r²SCAN+rVV10 on rescaled r²SCAN geometries gives F trapped at a vacancy of Si in orthorhombic Ir1 Si1 [Pnma, orthorhombic] (F coordinated by 4 Ir) (remark: not checked against measurements) a binding energy of interstitial fluorine to the vacancy excluding ZPE (positive for attraction) of 2.29 eV and a F–vacancy binding energy (relative to interstitial F, positive for attraction, with r2SCAN ZPE correction) of 2.32 eV.